DFT results

amorphous InGaZnO4 (a-InGaZnO4), O atom (bonded to 2 In, 1 Ga and 1 Zn; 3.20 Å from the defect) at an O vacancy (charge +2; the missing O was bonded to 1 Ga and 3 Zn; nearest metals Zn at 2.1 Å, Zn at 2.6 Å, Zn at 2.7 Å, Ga at 2.9 Å and In at 3.5 Å)
functional: DFT-r2SCAN
remark: not checked against measurements; a learned potential made the glass; without the cell's charged background, about 0.2 eV higher per unit of positive charge; with the core hole its sign may differ
initial-state contribution to the O 1s binding energy shift from the average over O atoms in the defect-free film: 0.56 eV
initial-state contribution to the O 1s binding energy shift, referenced to the same atom with no defect present: 0.05 eV

a-In-Zn-O (cation ratio In:Zn = 1:3), O atom (bonded to 3 Zn; 3.33 Å from the defect) at an O vacancy (charge +2; the missing O was bonded to 4 Zn; nearest metals Zn at 2.4 Å, Zn at 2.5 Å, Zn at 2.5 Å, Zn at 2.6 Å and Zn at 2.8 Å)
functional: DFT-r2SCAN
remark: not checked against measurements; a learned potential made the glass; without the cell's charged background, about 0.2 eV higher per unit of positive charge; with the core hole its sign may differ
initial-state contribution to the O 1s binding energy shift from the average over O atoms in the defect-free film: -0.43 eV
initial-state contribution to the O 1s binding energy shift, referenced to the same atom with no defect present: 0.33 eV

amorphous multicomponent oxide with In, Ga and Zn cations in a mole ratio of 2:1:1, O atom (bonded to 3 In; 3.04 Å from the defect) at interstitial H (charge -1; as H on metal; nearest metals Ga at 1.8 Å, In at 2.0 Å, Zn at 2.5 Å, In at 3.1 Å and Ga at 3.2 Å)
functional: DFT-r2SCAN
remark: not checked against measurements; a learned potential made the glass; usually not the lowest form at this charge; without the cell's charged background, about 0.2 eV higher per unit of positive charge; with the core hole its sign may differ
initial-state contribution to the O 1s binding energy shift from the average over O atoms in the defect-free film: -0.24 eV
initial-state contribution to the O 1s binding energy shift, referenced to the same atom with no defect present: -0.07 eV

amorphous Ga2O3 (a-Ga2O3), O atom (bonded to 4 Ga; to 3 Ga without the defect; 3.91 Å from the defect) at an O vacancy holding one H (charge +1; as H on metal; the missing O was bonded to 3 Ga; nearest metals Ga at 1.7 Å, Ga at 2.0 Å, Ga at 2.0 Å, Ga at 2.9 Å and Ga at 3.1 Å)
functional: DFT-r2SCAN
remark: not checked against measurements; a learned potential made the glass; without the cell's charged background, about 0.2 eV higher per unit of positive charge; with the core hole its sign may differ
initial-state contribution to the O 1s binding energy shift from the average over O atoms in the defect-free film: 0.04 eV
initial-state contribution to the O 1s binding energy shift, referenced to the same atom with no defect present: 0.21 eV

amorphous multicomponent oxide with In, Ga and Zn cations in a mole ratio of 4:2:3, O atom (bonded to 1 In and 2 Zn; 3.94 Å from the defect) at an O vacancy (charge 0; the missing O was bonded to 2 In and 2 Zn; nearest metals In at 1.7 Å, In at 2.2 Å, Zn at 2.2 Å, Zn at 2.6 Å and In at 3.4 Å)
functional: DFT-r2SCAN
remark: not checked against measurements; a learned potential made the glass; with the core hole its sign may differ
initial-state contribution to the O 1s binding energy shift from the average over O atoms in the defect-free film: -0.32 eV
initial-state contribution to the O 1s binding energy shift, referenced to the same atom with no defect present: 0.01 eV

amorphous multicomponent oxide with In, Ga and Zn cations in a mole ratio of 4:1:1, O atom (bonded to 3 In and 1 Zn; to 2 In and 1 Zn without the defect; 3.24 Å from the defect) at interstitial H (charge +1; as a hydroxyl; nearest metals Zn at 2.3 Å, In at 2.6 Å, Ga at 2.7 Å, In at 2.7 Å and In at 2.9 Å)
functional: DFT-r2SCAN
remark: not checked against measurements; a learned potential made the glass; includes a lasting rearrangement of the glass; without the cell's charged background, about 0.2 eV higher per unit of positive charge; with the core hole its sign may differ
initial-state contribution to the O 1s binding energy shift from the average over O atoms in the defect-free film: 0.03 eV
initial-state contribution to the O 1s binding energy shift, referenced to the same atom with no defect present: 0.36 eV

amorphous multicomponent oxide with In, Ga and Zn cations in a mole ratio of 2:2:1, O atom (bonded to 2 In, 1 Ga and 1 Zn; 2.45 Å from the defect) at interstitial H (charge -1; as H on metal; nearest metals Ga at 1.8 Å, In at 2.0 Å, In at 2.7 Å, In at 3.0 Å and Ga at 3.0 Å)
functional: DFT-r2SCAN
remark: not checked against measurements; a learned potential made the glass; usually not the lowest form at this charge; without the cell's charged background, about 0.2 eV higher per unit of positive charge; with the core hole its sign may differ
initial-state contribution to the O 1s binding energy shift from the average over O atoms in the defect-free film: -0.09 eV
initial-state contribution to the O 1s binding energy shift, referenced to the same atom with no defect present: -0.13 eV

amorphous multicomponent oxide with In, Ga and Zn cations in a mole ratio of 3:1:1, O atom (bonded to 3 In and 1 Ga; 3.94 Å from the defect) at interstitial H (charge -1; as a hydroxyl; nearest metals In at 2.7 Å, In at 2.7 Å, In at 3.0 Å, In at 3.3 Å and In at 3.5 Å)
functional: DFT-r2SCAN
remark: not checked against measurements; a learned potential made the glass; it may ionize in a larger cell; metals trap two of the electrons, and in HSE06 such forms are almost never as stable as charge +1; without the cell's charged background, about 0.2 eV higher per unit of positive charge; with the core hole its sign may differ
initial-state contribution to the O 1s binding energy shift from the average over O atoms in the defect-free film: 0.14 eV
initial-state contribution to the O 1s binding energy shift, referenced to the same atom with no defect present: 0.01 eV

a-In-Zn-O (cation ratio In:Zn = 1:2), O atom (bonded to 1 In and 3 Zn; 3.23 Å from the defect) at an O vacancy (charge 0; the missing O was bonded to 2 In and 2 Zn; nearest metals Zn at 1.7 Å, In at 1.8 Å, In at 2.1 Å, Zn at 2.9 Å and Zn at 3.5 Å)
functional: DFT-r2SCAN
remark: not checked against measurements; a learned potential made the glass; it may ionize in a larger cell; with the core hole its sign may differ
initial-state contribution to the O 1s binding energy shift from the average over O atoms in the defect-free film: -0.06 eV
initial-state contribution to the O 1s binding energy shift, referenced to the same atom with no defect present: -0.15 eV

a-Ga-Zn-O (cation ratio Ga:Zn = 1:1), O atom (bonded to 3 Ga; 2.99 Å from the defect) at an O vacancy (charge +2; the missing O was bonded to 2 Ga and 2 Zn; nearest metals Ga at 1.8 Å, Ga at 2.4 Å, Zn at 2.5 Å, Zn at 2.8 Å and Zn at 2.8 Å)
functional: DFT-r2SCAN
remark: not checked against measurements; a learned potential made the glass; includes a lasting rearrangement of the glass; without the cell's charged background, about 0.2 eV higher per unit of positive charge; with the core hole its sign may differ
initial-state contribution to the O 1s binding energy shift from the average over O atoms in the defect-free film: -0.26 eV
initial-state contribution to the O 1s binding energy shift, referenced to the same atom with no defect present: 0.18 eV

amorphous multicomponent oxide with In, Ga and Zn cations in a mole ratio of 2:1:3, O atom (bonded to 3 In; to 3 In and 1 Zn without the defect; 1.52 Å from the defect) at an O vacancy holding two H (charge +2; as one H on metal and a hydroxyl; the missing O was bonded to 1 In and 2 Zn; nearest metals Zn at 1.9 Å, In at 2.2 Å, Zn at 2.4 Å, In at 3.1 Å and Zn at 3.6 Å)
functional: DFT-r2SCAN
remark: not checked against measurements; a learned potential made the glass; without the cell's charged background, about 0.2 eV higher per unit of positive charge; with the core hole its sign may differ
initial-state contribution to the O 1s binding energy shift from the average over O atoms in the defect-free film: 0.26 eV
initial-state contribution to the O 1s binding energy shift, referenced to the same atom with no defect present: 0.72 eV

amorphous multicomponent oxide with In, Ga and Zn cations in a mole ratio of 5:1:3, O atom (bonded to 2 In and 2 Zn; 2.97 Å from the defect) at an O vacancy (charge +2; the missing O was bonded to 3 In; nearest metals In at 2.3 Å, In at 2.6 Å, In at 2.6 Å, Zn at 2.9 Å and In at 2.9 Å)
functional: DFT-r2SCAN
remark: not checked against measurements; a learned potential made the glass; without the cell's charged background, about 0.2 eV higher per unit of positive charge; with the core hole its sign may differ
initial-state contribution to the O 1s binding energy shift from the average over O atoms in the defect-free film: 0.43 eV
initial-state contribution to the O 1s binding energy shift, referenced to the same atom with no defect present: 0.40 eV